DFT results

[scalar-relativistic MP2] an isolated pair of neutral Na and Ru atoms, lowest electronic state found, classical scattering by the repulsive part of the potential, by centre-of-mass energy (remark: not checked against measurements): transport cross section at 100 eV = 3.38 Å², transport cross section at 300 eV = 1.96 Å², transport cross section at 1000 eV = 0.969 Å², transport cross section at 3000 eV = 0.459 Å²
[scalar-relativistic CCSD(T)] an isolated pair of neutral Ba and Bi atoms, lowest electronic state found, classical scattering by the repulsive part of the potential, by centre-of-mass energy (remark: not checked against measurements): transport cross section at 100 eV = 6.81 Å², transport cross section at 300 eV = 4.27 Å², transport cross section at 1000 eV = 2.43 Å², transport cross section at 3000 eV = 1.34 Å²